DFT results

Task: estimate the r²SCAN+rVV10 result for Li2PtAs2 [P21/c].
Answer: formation enthalpy -0.71 eV atom⁻¹

Task: estimate the DFT-r2SCAN result for LiAgIn2Te4 [I-42m].
Answer: formation enthalpy -0.57 eV atom⁻¹

Q: What does r²SCAN+rVV10 give for ZnB2C8N8 [P-3m1]?
A: The formation enthalpy is 0.21 eV atom⁻¹.

Q: What does DFT-PBE give for Hf2Nb2C2Te3 [P-6m2]?
A: The formation enthalpy is -0.66 eV atom⁻¹.

Task: estimate the r²SCAN+rVV10 result for GdScF6 [R-3].
Answer: formation enthalpy -4.27 eV atom⁻¹

Q: What does DFT-r2SCAN give for KY2Ti2O5S2 [P4/mmm]?
A: The formation enthalpy is -3.02 eV atom⁻¹.

Q: What does DFT-r2SCAN give for CuNiO2 [P3121]?
A: The formation enthalpy is -0.92 eV atom⁻¹.

Task: estimate the r²SCAN+U result for Ti2O3 [C2/c].
Answer: formation enthalpy -3.13 eV atom⁻¹
Experiment gives Ti2O3 (β, R-3c) a formation enthalpy of -1520.9 kJ/mol (298 K).